Simulation summary

- Ru(0001) surface with a 1/4 ML p(2×2) oxygen adlayer in hcp hollow sites, Ru atom (bonded to 10 C) of intact adsorbed Ru(EtCp)2, coverage 0.99 × 10¹⁴ cm⁻²: RPBE ΔSCF on r2SCAN+rVV10 geometries (remark: its lab check passed, but had no case like this; less sure for a transition metal in a compound) Ru 3d5/2 BE (vs. EF, one-point calibration to experiment) 280.11 eV, ΔEB(Ru 3d5/2) relative to the substrate line 0.11 eV